First-principles data

Task: estimate the r²SCAN+rVV10 result for CaHfTe6Y2 [#12].
Answer: K0 29 GPa

Task: estimate the r²SCAN+rVV10 result for Ag2P5Rb13 [#164].
Answer: K0 20 GPa

Task: estimate the DFT (r2SCAN) result for Ca2F6O4TeY4 [#139].
Answer: K0 101 GPa

Task: estimate the DFT (r2SCAN) result for AsLaNiO [#129].
Answer: K0 95 GPa

Q: What does DFT (r2SCAN) give for AlCu4 [#87]?
A: The K0 is 154 GPa.

Q: What does DFT (r2SCAN) give for CaH8Mg3Ni2 [#2]?
A: The K0 is 50 GPa.

Task: estimate the DFT (PBEsol) result for AsSSc2 [#194].
Answer: K0 98 GPa

Q: What does r²SCAN+rVV10 give for KHf12B16Bi7 [R3m]?
A: The K0 is 63 GPa.

Q: What does r²SCAN+rVV10 give for Al3C3Sc [#62]?
A: The K0 is 178 GPa.

Task: estimate the DFT (r2SCAN) result for Cs6Rb8Si4Te3F24 [R-3m].
Answer: K0 16 GPa

Q: What does DFT (r2SCAN) give for Ga3O6Rh [#14]?
A: The K0 is 181 GPa.

Task: estimate the DFT (r2SCAN) result for Bi3Pd [#68].
Answer: K0 64 GPa

Task: estimate the DFT (r2SCAN) result for Ca2HgO4 [#12].
Answer: K0 71 GPa

Q: What does DFT (r2SCAN) give for K4Nb12O19 [I4/mmm]?
A: The K0 is 149 GPa.

Task: estimate the DFT (r2SCAN) result for Al4MnNi3 [#123].
Answer: K0 138 GPa

Q: What does DFT (r2SCAN) give for CSi [#36]?
A: The K0 is 223 GPa.
Measurements on CSi (3C, F-43m) find a bulk modulus of 227 GPa (Raman).

Q: What does r²SCAN+rVV10 give for BeCdS2 [#122]?
A: The K0 is 79 GPa.

Q: What does DFT (r2SCAN) give for C8Mo15Y [#1]?
A: The K0 is 281 GPa.

Q: What does DFT (r2SCAN) give for NbRe4V3 [#139]?
A: The K0 is 294 GPa.

Task: estimate the DFT (PBEsol) result for AgO3Ta [#167].
Answer: K0 197 GPa

Q: What does DFT (r2SCAN) give for HgB4Se4 [P-3m1]?
A: The K0 is 38 GPa.

Task: estimate the DFT (r2SCAN) result for AlRe [#129].
Answer: K0 238 GPa

Q: What does DFT (r2SCAN) give for Re2Sc3Si3 [#63]?
A: The K0 is 122 GPa.

Task: estimate the r²SCAN+U result for O12V5 [#5].
Answer: K0 46 GPa

Task: estimate the DFT (r2SCAN) result for In2N2NbTi2 [#160].
Answer: K0 154 GPa

Task: estimate the DFT (r2SCAN) result for Zn2BPN4 [I-4].
Answer: K0 247 GPa

Task: estimate the DFT (r2SCAN) result for Al3Hf2Ir3Os3Zr [#156].
Answer: K0 240 GPa

Task: estimate the DFT (r2SCAN) result for O4SnTi [#13].
Answer: K0 216 GPa

Task: estimate the r²SCAN+rVV10 result for MoO7SnTi [#14].
Answer: K0 99 GPa

Q: What does DFT (r2SCAN) give for Be2H6Mg [#72]?
A: The K0 is 21 GPa.

Q: What does r²SCAN+rVV10 give for BC4CuN4 [#215]?
A: The K0 is 71 GPa.

Q: What does DFT (r2SCAN) give for SeSiZr [#129]?
A: The K0 is 80 GPa.
Measurements on it find a bulk modulus of 80 GPa (tetragonal P4/nmm, 298 K, Birch-Murnaghan fit, B0' = 16, high-pressure synchrotron XRD).